4H-SiC [P6₃mc], Hg dopant on a Si site (Hg_Si), 4H polytype, charge +1, spin 3/2, on the hexagonal site of Si, about C3v symmetry, nucleus: C with 3 Si at 1.86 Å and 1 Hg at 2.19 Å, with the most spin, mean of 4 alike by PBEsol on HSE06 geometries -> isotropic ¹³C hyperfine coupling a 7.27 MHz, axial ¹³C hyperfine coupling b (A∥ = a + 2b) 8.94 MHz, net spin on the atom (in its Voronoi cell) 0.344 electrons